We ran r2SCAN on Zn_Mg in tetragonal MgCr2O4 [I41/amd, tetragonal] (sublattice concentration 1/4) and found that its total magnetic moment per cell is 0.000 μ_B and its largest atomic spin magnetic moment is 2.835 μ_B.